rev-vdW-DF2 run on CH3O adsorbed on Rh(111) precovered with 1.9 (MeCp) per nm², 1.57 nm² cell finished: nearest-neighbour O_ads–Rh_surf distance = 2.13 Å, intra-adsorbate C–H bond length = 1.10 Å, intra-adsorbate C–O bond length = 1.42 Å